Simulation summary

formula, symmetry, method, calculated minimum direct band gap [eV]
Ba₃Al₃P₅, R-3c, HSE06, 2.20